DFT results

* Mn$_{6}$O$_{12}$Te in R$\bar{3}$, No. 148, transition: Néel: HSE06 fit to orders, Monte Carlo Néel temperature from HSE06 energy mapping 45 K